First-principles data

r²SCAN+rVV10 gives the reaction SiHCl3(g) → SiHCl2* + Cl* (dissociative adsorption) at the two atoms of one dimer (bare Si and bare Si) on otherwise H-covered Si0.5Ge0.5(001)-2×1, strained to the lattice of Si (−2.0%) (2.36 nm² cell) (remark: this method missed its lab check on barriers; one random arrangement of the alloy) an activation barrier from the adsorbed state of 0.25 eV, an apparent barrier referenced to separated reactants of -0.15 eV, a reverse activation barrier Ea(rev) of 2.27 eV and an overall reaction barrier, maximum energy rise from any state to a subsequent state of 0.25 eV.

ωB97M-V//ωB97X-D3(BJ) gives gaseous RhI⁻ (doublet, anion of: rhodium monoiodide) a quartet-state electronic energy with respect to the doublet state of 0.35 eV.

r²SCAN+rVV10 predicts that Pca21-phase ZrO2 with tin on 6.25% of its cation sites and charge-uncompensated vacancies on 1.56% of its O sites (stress-free, one quasi-random Zr30Sn2O63 cell, single domain, axis 1 the long one and 3 along the polarization as counted from fluorite) has a clamped-ion contribution to the piezoelectric constant e33 of 0.66 C m⁻², an internal-strain contribution to the piezoelectric constant e33 of -2.33 C m⁻² and a clamped-ion elastic constant C33 of 412 GPa.

ωB97X-D3(BJ) gives gaseous MoH(NHSi(NH2)3)(CO)5 a dipole moment μ of 2.09 D.

ωB97M(2) with measured sublimation enthalpies gives the reaction IrF6(g) + 3/2 SiHCl3(g) + 3/2 H2(g) → Ir(s) + 3/2 SiF4(g) + 9/2 HCl(g) (remark: the same calculation in ωB97M-V missed its lab check) an enthalpy of reaction at 298 K of -11.48 eV.

ωB97M-V/SMD//B3LYP-D4 gives the first transition state in the aqueous cleavage of the Si-C bond of SiF3-CH3 (a cluster model of a low-k organosilicate) by H3PO4 (3 further explicit waters, etchant at 1 mol/L, associative path; at this point: Si-O forms) a Wiberg bond order between the central Si and the leaving C of 0.83, a central Si atomic charge (IAO) of 1.95 e, an IAO atomic charge on the departing C atom of -0.94 e and a Wiberg index for the partially formed Si-O bond of 0.23.

r2SCAN predicts that an In atom (bonded to 6 O; to 5 O without the defect; 3.72 Å from the defect) at an O vacancy (charge +2; the missing O was bonded to 1 In, 1 Ga and 1 Zn; nearest metals Ga at 2.1 Å, Zn at 2.1 Å, In at 2.3 Å, In at 3.7 Å and In at 3.8 Å) in amorphous In-Ga-Zn oxide (In:Ga:Zn = 2:1:1) (remark: such values missed their lab check, which had only other elements; a learned potential made the glass) has a nuclear quadrupole interaction constant C_Q(¹¹⁵In) of -234 MHz and a quadrupolar asymmetry parameter ηQ of 0.82.

HSE06 ΔSCF on r²SCAN+rVV10 geometries gives a C atom (bonded to 3 H and N; C-N 1.46 Å) of intact adsorbed Mo(NMe2)4 on amorphous Al2O3 with 7.2 OH per nm² (coverage 0.90 per nm²) (remark: not checked against measurements; one small patch, and a learned potential made the glass; the surface is metastable, as it has a lower form; at best metastable, as a reacted form is lower) a core-level C 1s binding-energy shift (relative to C bonded to 3 H and N in gaseous Mo(NMe2)4) of -0.48 eV.

PBE0-D3(BJ)//ωB97X-D3(BJ) gives the gas-phase reaction CH3CH2OH + cyclo[OSiH2OSiH2] → CH3CH2OSiH2OSiH2OH (second reactant: a molecular model of a siloxane ring of two Si; surface modeled: silica) (remark: not checked against measurements) a molar reaction enthalpy ΔrH at T = 298 K of -128.2 kJ/mol.

r²SCAN+rVV10 gives a freestanding Hf0.5Zr0.5O2 membrane with (110) faces and 8 cation layers, derived from the polar oIII polymorph (Pca2_1) (polar axis c, Hf and Zr in alternate planes, with 3 HCl taken up on each face per 37 Å² cell) (remark: not checked against measurements) a tensile (+) or compressive (−) surface stress along the cell's 5.06 Å axis of -2.61 N/m, a surface stress component perpendicular to the 5.06 Å axis (positive in tension) of -1.76 N/m and a magnitude of the surface shear stress along the 5.06 Å cell edge of 0.00 N/m.

r2SCAN predicts that a B_Si-H_i pair in α-quartz silicon(IV) oxide (P3221) (charge 0, C1 symmetry, local vibrational mode: the 6th highest of 7, in a phonon gap) has a squared amplitude of the normalized mass-weighted eigenvector on a nearby Si atom (3rd largest value among 3 such atoms) of 0.07 and a modal KE fraction (O neighbour, 1.37 Å from defect B) of 0.04.

r2SCAN gives Pt_Si in elemental silicon (Si) (net spin 1 μB at charge +1 and 0 μB at charge 0) (remark: the spin is unsure; such values missed their lab check) a Franck–Condon shift dFC in charge state +1, from the geometry of charge state 0 of 0.10 eV, a HR factor, q = +1, starting at the q = 0 geometry of 8.2, an effective phonon frequency ħΩ for charge state +1 in the +1/0 configuration coordinate diagram of 12 meV, a Franck–Condon shift dFC in charge state 0, from the geometry of charge state +1 of 0.15 eV, a HR factor, q = 0, starting at the q = +1 geometry of 9.8 and an effective phonon frequency ħΩ for charge state 0 in the +1/0 configuration coordinate diagram of 16 meV.

ωB97X-D3(BJ) gives gaseous Co(OMe)2 (name: dimethoxocobalt) a zero-point energy correction of 2.249 eV.

harmonic transition-state theory on RPBE//rev-vdW-DF2 predicts that the elementary step BC* → C* + B* over the silicon-terminated (10-12) facet of TaSi2 (remark: the surface itself rearranges) has a common logarithm of the rate constant of the back reaction in s⁻¹ per site, at 300 °C and unit coverages of 4.6.

r2SCAN predicts that InGaZnO4 (R3m) with Sc on 25% of the Ga sites (3.1×10²¹ cm⁻³) (crystal with Ga and Zn in separate layers, periodic array of neutral dopants, at the undoped r2SCAN lattice, no spin-orbit coupling) (remark: the same calculation in HSE06 missed its lab check) has a calculated bandgap shift upon doping, measured between the host-like band edges of 0.251 eV.

HSE06 on r²SCAN geometries predicts that InP (F-43m) with O on 6.25% of the P sites (1.2×10²¹ cm⁻³) (periodic array of neutral dopants, at the undoped r2SCAN+rVV10 lattice, no spin-orbit coupling) (remark: not checked against measurements; its carriers are neither clearly free nor bound; the conduction band edge is ill-defined) has a change in energy on doping of the lowest level arising from the conduction band edge splitting of -1.047 eV, an unfolding weight of the lowest-energy CBM sublevel of 61 %, a doping-induced energy shift of the second level from the bottom of the split CB edge manifold of 0.915 eV, a spectral weight of the second-lowest level of the split conduction band edge of 27 %, a doping-induced shift of the third-lowest sublevel of the split conduction band edge of 1.536 eV and a spectral weight of the third-lowest level into which the conduction band edge splits of 8 %.

RPBE//r²SCAN+rVV10 gives the etch step *Mo + *O → MoO(g) (the Mo is an adatom, and takes O from the terrace) on Mo(110) with a terrace O coverage of 0.9 nm⁻² (1.12 nm² cell) (remark: not checked against measurements; a higher saddle may lie on the way; the open-shell product is less sure) an overall energy barrier, desorption included (largest energy rise from any state to any later state) of 5.57 eV.

PBE0-D3(BJ)/SMD//B3LYP-D4 gives the aqueous-phase HOCl oxidation of the Si(SiH3)F2-SiH3 cluster model of Si at its Si-Si bond (3 further explicit waters, etchant at 1 mol/L, multistep oxidation) (remark: this method missed its lab check; in ωB97M-V/SMD it lies below a neighboring minimum, so is no barrier from that side) an activation free energy ΔG‡ from the isolated reactants to TS1 at 25 °C (H transfer with formation of the Si-O bond) of 29.4 kJ/mol.

ωB97M-V//ωB97X-D3(BJ) gives gaseous Mo(NH2)3⁺ (cation of: triamidomolybdenum) a spin degeneracy of the electronic ground state of 3.

r²SCAN+rVV10 predicts that SiCl4 adsorbed on bare rutile GeO2(110) (coverage 0.93 per nm², intact) (remark: not checked against measurements; depends on the slab's thickness; at best metastable, as a reacted form is lower in r2SCAN+rVV10) has a ΔE_ads (negative means binding) of -0.72 eV.

ωB97M-V without VV10//ωB97X-D3(BJ) gives gaseous GeH3Et (name: ethylgermane) a μ of 0.83 D.

HSE06 on r²SCAN geometries predicts that a Ga atom (neighbours O at 1.83, 1.84, 1.84 and 1.89 Å; nearest metal Zn at 2.98 Å; 2.34 Å from the defect) at interstitial H (charge 0; as H on metal; nearest metals Zn at 1.8 Å, Zn at 2.3 Å, Zn at 2.3 Å, Ga at 2.3 Å and Ga at 2.5 Å) in amorphous 4:1:1 indium-gallium-zinc oxide (remark: a learned potential made the glass; the structure isn't a minimum in HSE06; this form is never the stable one in HSE06) has an integrated s spin density within the atom's PAW sphere of -0.003 electrons, a p component of the local spin magnetization in the PAW sphere of -0.004 electrons and a d component of the site-projected spin magnetisation (PAW sphere) of 0.003 electrons.

r²SCAN+rVV10 gives the 4-cation-layer free-standing (0001) slab of hexagonal wurtzite ZnO (P63mc) (2×2 cell, with 1 × (O²⁻ added on the positive face and O²⁻ taken off on the negative face) per 36 Å² cell) (remark: not checked against measurements) an effective coordination number in cation layer 1, counted from the positively polarized surface of 3.7, an effective coordination number in cation layer 2, counted from the positively polarized surface of 4.0, an effective coordination number in cation layer 3, counted from the positively polarized surface of 4.0 and an effective coordination number in cation layer 4, counted from the positively polarized surface of 3.2.

RPBE//rev-vdW-DF2 gives AlF adsorbed on the Al/Co-terminated CoAl(110) surface (remark: the same calculation in rev-vdW-DF2 missed its lab check) a binding energy to the surface (negative if bound) of -2.54 eV and a ΔEf (vs. Al(s), HF(g), H2(g)) of -2.49 eV.

r²SCAN-D4//PBE0-D3(BJ) predicts that the gas-phase reaction AlMe2(OtBu) → AlMe2(OH) + Me2C=CH2 (remark: not checked against measurements) has a ΔH(298 K) of reaction of 59.9 kJ/mol.

HISS predicts that Rh_Hf in m-hafnium(IV) oxide (net spin 3 μB at charge +2 and 2 μB at charge +1) (remark: the same atoms are lower as another defect; the spin is unsure; the host itself traps this carrier about as well; this method missed its lab check) has a (+2/+1) level relative to the valence band maximum of 0.80 eV and a (+2/+1) level's depth below the conduction band minimum of 5.78 eV.

ωB97M-V//ωB97X-D3(BJ) predicts that the gas-phase dissociation AlCl(NEt2)⁺ → Al(NEt2) + Cl⁺ (remark: not checked against measurements) has a D(0 K) of 9.90 eV.

r2SCAN gives Ar_Si in moly disilicide (MoSi2) (I4/mmm) (remark: not checked against measurements) an E_f − E_f,min for Ar sites, Mo-rich limit bounded by zero native defect formation energy of 0.00 eV, an E_f − E_f,min for Ar sites, Si-rich limit bounded by zero native defect formation energy of 2.31 eV and a formation energy above that of the most favorable Ar site, for chemical potentials at the middle of their allowed range of 0.00 eV.

B2GP-PLYP-D3(BJ)//ωB97X-D3(BJ) gives gaseous SiMe2(iPr) (name: isopropyldimethylsilicon) an adiabatic electron affinity of 0.90 eV.

r2SCAN gives a Zn atom (bonded to 4 O; 2.89 Å from the defect) at an O vacancy holding two H (charge 0; as two H on metals; the missing O was bonded to 2 Ga and 1 Zn; nearest metals Ga at 1.7 Å, Ga at 1.9 Å, Zn at 3.4 Å, In at 3.9 Å and Ga at 4.1 Å) in amorphous InGaZnO4 of low density (5.24 g/cm³) (remark: such values missed their lab check; a learned potential made the glass) a C_Q (e²qQ/h) of ⁶⁷Zn of -19.1 MHz and a quadrupolar asymmetry parameter ηQ of 0.11.

r2SCAN gives a Ga_Al-H_i pair in aluminium nitride (AlN) (charge -1) (remark: such values missed their lab check) a N 1s ΔBE (initial state, defective minus perfect crystal, 2-atom average at 1.7 Å from the defect center) of -0.43 eV, a ΔEB(N 1s) w.r.t. perfect bulk (initial-state approx., 1 atom, 2.4 Å from defect center) of -0.90 eV, a N 1s binding energy shift from the defect-free crystal in the initial-state approximation, for one atom 2.8 Å from the defect centre (lower value of 2 site types at this distance) of -0.61 eV, a N 1s BE shift vs. defect-free bulk in the initial-state approximation (single atom 2.8 Å from the defect centre, higher-valued of 2 environments at this distance) of -0.20 eV, a ΔEB(N 1s) w.r.t. perfect bulk (initial-state approx., 1 atom, 3.0 Å from defect center) of -0.19 eV and a N 1s ΔBE (initial state, defective minus perfect crystal, 2-atom average at 3.3 Å from the defect center) of -0.90 eV.

PBE0-D3(BJ)//ωB97X-D3(BJ) predicts that gaseous WCl3(NH2) (name: amidotrichlorotungsten) (remark: not checked against measurements) has a VIE of 7.73 eV, an IP_ad of 7.30 eV, a vertical first electron affinity of 1.10 eV, an adiabatic electron affinity of 1.86 eV and a vertical photodetachment energy of the anion of 2.70 eV.